DFT results

[ωB97M-V//PBE0-D3(BJ)] gaseous Ru(acac)3, acac: acetylacetonato: ground-state spin multiplicity = 2
[ωB97M-V//ωB97X-D3(BJ)] gaseous NbBr3⁻, anion of: niobium tribromide: ground-state spin multiplicity = 4
[ωB97M-V//ωB97X-D3(BJ)] gaseous GaMe(SH)⁻, anion of: methyl(sulfanyl)gallium: ground-state spin multiplicity = 1
[ωB97M-V//ωB97X-D3(BJ)] gaseous Sn(tBu)(NMe2)2⁺, cation of: (tert-butyl)bis(dimethylamido)tin: ground-state spin multiplicity = 1
[ωB97M-V//ωB97X-D3(BJ)] gaseous RhBr(CO)⁺, cation of: bromo(carbonyl)rhodium: ground-state spin multiplicity = 2
[ωB97M-V//ωB97X-D3(BJ)] gaseous VOCl2⁺, cation of: dichlorooxovanadium: ground-state spin multiplicity = 1
[ωB97M-V//ωB97X-D3(BJ)] gaseous MnCp2 (remark: a ground state's spin is unsure): ground-state spin multiplicity = 6
[ωB97M-V//ωB97X-D3(BJ)] gaseous Ir(C5Me5)(CO)⁺, cation of: carbonyl(pentamethylcyclopentadienyl)iridium: ground-state spin multiplicity = 2
[ωB97M-V//ωB97X-D3(BJ)] gaseous Ni(OMe)2⁺, cation of: dimethoxonickel (remark: a ground state's spin is unsure): ground-state spin multiplicity = 4
[ωB97M-V//ωB97X-D3(BJ)] gaseous Si(NC4H8), name: (pyrrolidino)silicon: ground-state spin multiplicity = 2
[ωB97M-V//ωB97X-D3(BJ)] gaseous V(OMe)3⁺, cation of: trimethoxovanadium: ground-state spin multiplicity = 2
[ωB97M-V//ωB97X-D3(BJ)] gaseous MoCl3(PMe3)2⁺, cation of: trichlorobis(trimethylphosphine)molybdenum: ground-state spin multiplicity = 3